Computed values

formula  theory  closest C(ads)–Al(surf) contact [Å]  closest C(ads)–Cu(surf) contact [Å]  d<sub>max</sub>(C-C) within the adsorbate [Å]  carbon–hydrogen bond length in the adsorbate [Å]
CH3C(C)CH adsorbed on Al/Cu-terminated θ-CuAl2(101)  rev-vdW-DF2  1.97  2.16  1.51  1.10